First-principles data

Crystal; Case; Functional; Remark; Result
β-Si₃N₄(0001) slab capped with 6.0 OH/nm² and 6.0 NH/nm²; etch step (*N)2(*NH)SiF + HCl(g) → (*N)2SiClF···*NH2 (HCl adding across the Si-N back bond (to *NH)), simulation cell of 1.50 nm²; HSE06-D3(BJ)//r²SCAN+rVV10 with a CCSD(T) cluster correction; "not checked against measurements; the surface is metastable, as it has a lower form"; "adsorption energy before reaction (negative if bound) -0.22 eV; reaction energy (from the separated reactants to the product) 0.98 eV"
free pair of neutral silicon and iron atoms; lowest-energy electronic solution found, head-on encounter, energy as ECM; scalar-relativistic LDA; not checked against measurements; "distance of closest approach (at 1000 eV) 0.4485 Å; distance of closest approach (at 3000 eV) 0.2969 Å"